formula & symmetry & case & functional & remark & result \\
\hline
GeSb$_2$Se$_2$Te$_2$ & R$\bar{3}$m & (10$\bar{1}$1) surface plane, film thickness 7.1 Å & r²SCAN & - & avg. NN distance r$_{NN}$ 2.635 angstrom; slab thickness between the outermost nuclei 6.938 angstrom; minimum interatomic distance 2.458 angstrom \\
beta-Ge$_3$N$_4$ & P6$_3$/m & (0001) surface plane, film thickness 4.7 Å & GGA-PBE & - & avg. NN distance r$_{NN}$ 1.816 angstrom; slab thickness between the outermost nuclei 3.858 angstrom; minimum interatomic distance 1.762 angstrom \\
AlAs & - & (110) slab, ~14 Å thick, outermost As replaced by N & r²SCAN & - & avg. NN distance r$_{NN}$ 2.234 angstrom; separation of the outermost nuclei along the surface normal 10.66 angstrom; nearest-neighbor distance between a substituted site and the rest of the film 1.859 angstrom \\
InS & P6$_3$/mmc & nanosheet, 4L & PBE+D3(BJ) & - & avg. NN distance r$_{NN}$ 2.529 angstrom; separation of the outermost nuclei along the surface normal 29.38 angstrom; mean spacing of neighbouring layers 8.070 angstrom \\
FeCo & - & (110) slab, ~10 Å thick, outermost Fe replaced by Hf & GGA-PBE & - & avg. NN distance r$_{NN}$ 2.435 angstrom; separation of the outermost nuclei along the surface normal 8.865 angstrom; nearest-neighbor distance between a substituted site and the rest of the film 2.523 angstrom \\
FeMn & P4/mmm & (110) surface plane, film thickness 5.1 Å & GGA-PBEsol & doubtful & avg. NN distance r$_{NN}$ 2.393 angstrom; slab thickness between the outermost nuclei 3.387 angstrom; minimum interatomic distance 2.382 angstrom \\
MoWSi$_4$ & C2/m & (100) surface plane, film thickness 15.6 Å & GGA-PBEsol & - & avg. NN distance r$_{NN}$ 2.562 angstrom; slab thickness between the outermost nuclei 14.17 angstrom; minimum interatomic distance 2.515 angstrom \\
BiSnCu$_2$ & P$\bar{6}$m2 & (11$\bar{2}$0) surface plane, film thickness 6.4 Å & GGA-PBEsol & - & avg. NN distance r$_{NN}$ 2.602 angstrom; slab thickness between the outermost nuclei 4.533 angstrom; minimum interatomic distance 2.491 angstrom \\
Ni$_2$GeSi & Pmn2$_1$ & (010) surface plane, film thickness 5.3 Å & GGA-PBE & - & avg. NN distance r$_{NN}$ 2.354 angstrom; slab thickness between the outermost nuclei 4.557 angstrom; minimum interatomic distance 2.294 angstrom \\
InI & - & (010) slab, ~12 Å thick, outermost In replaced by K & GGA-PBEsol & - & avg. NN distance r$_{NN}$ 3.340 angstrom; separation of the outermost nuclei along the surface normal 10.09 angstrom; nearest-neighbor distance between a substituted site and the rest of the film 3.327 angstrom \\
ZrHf$_2$S$_6$ & P$\bar{3}$1m & nanosheet, 2L & PBE+D3(BJ) & - & avg. NN distance r$_{NN}$ 2.541 angstrom; separation of the outermost nuclei along the surface normal 8.690 angstrom; mean spacing of neighbouring layers 5.775 angstrom \\
Heusler TiFe2Sn & Fm-3m & (110) surface, 8.4 Å film & GGA-PBEsol & - & avg. NN distance r$_{NN}$ 2.492 angstrom; slab thickness between the outermost nuclei 6.943 angstrom; minimum interatomic distance 2.442 angstrom \\
CdPb$_3$S$_4$ & R$\bar{3}$m & (11$\bar{2}$0) surface plane, film thickness 6.2 Å & GGA-PBE & - & avg. NN distance r$_{NN}$ 2.639 angstrom; slab thickness between the outermost nuclei 4.204 angstrom; minimum interatomic distance 2.400 angstrom \\
GaB2As3 & Imm2 & (100) surface, 5.4 Å film & r²SCAN & - & avg. NN distance r$_{NN}$ 2.119 angstrom; slab thickness between the outermost nuclei 4.237 angstrom; minimum interatomic distance 2.035 angstrom \\
nickeline (NiAs) & P6$_3$/mmc & (11$\bar{2}$0) surface plane, film thickness 7.3 Å & GGA-PBE & - & avg. NN distance r$_{NN}$ 2.361 angstrom; slab thickness between the outermost nuclei 5.609 angstrom; minimum interatomic distance 2.318 angstrom \\
ZnMg$_5$O$_6$ & C2/m & (100) surface plane, film thickness 13.6 Å & GGA-PBE & - & avg. NN distance r$_{NN}$ 2.075 angstrom; slab thickness between the outermost nuclei 12.08 angstrom; minimum interatomic distance 2.014 angstrom \\
Si5C2Ge3 & Cm & (010) surface, 5.3 Å film & GGA-PBEsol & - & avg. NN distance r$_{NN}$ 2.079 angstrom; minimum interatomic distance 1.805 angstrom \\
Heusler AlRu$_2$Ta & Fm$\bar{3}$m & (110) surface plane, film thickness 8.7 Å & GGA-PBEsol & - & avg. NN distance r$_{NN}$ 2.573 angstrom; slab thickness between the outermost nuclei 6.723 angstrom; minimum interatomic distance 2.532 angstrom \\
WTaO$_4$ & I4$_1$md & (110) surface plane, film thickness 4.9 Å & GGA-PBEsol & - & avg. NN distance r$_{NN}$ 1.922 angstrom; slab thickness between the outermost nuclei 5.156 angstrom; minimum interatomic distance 1.879 angstrom \\
L11 PdPt & - & (11$\bar{2}$0) surface plane, film thickness 5.5 Å & GGA-PBEsol & - & avg. NN distance r$_{NN}$ 2.601 angstrom; slab thickness between the outermost nuclei 4.140 angstrom; minimum interatomic distance 2.551 angstrom \\
Ti4MoN5 & C2/m & (100) surface, 8.6 Å film & GGA-PBEsol & - & avg. NN distance r$_{NN}$ 1.983 angstrom; slab thickness between the outermost nuclei 7.443 angstrom; minimum interatomic distance 1.887 angstrom \\
Nb$_3$CN$_2$ & Amm2 & (010) surface plane, film thickness 18.3 Å & r²SCAN & - & avg. NN distance r$_{NN}$ 2.069 angstrom; slab thickness between the outermost nuclei 17.41 angstrom; minimum interatomic distance 1.975 angstrom \\
C54 TiSi$_2$ & Fddd & (010) surface plane, film thickness 6.2 Å & GGA-PBE & - & avg. NN distance r$_{NN}$ 2.523 angstrom; slab thickness between the outermost nuclei 5.201 angstrom; minimum interatomic distance 2.489 angstrom \\
PdAl & - & (110) film, about 9 Å thick, with Ti for the outermost Al & GGA-PBEsol & - & avg. NN distance r$_{NN}$ 2.596 angstrom; separation of the outermost nuclei along the surface normal 6.798 angstrom; nearest-neighbor distance between a substituted site and the rest of the film 2.653 angstrom \\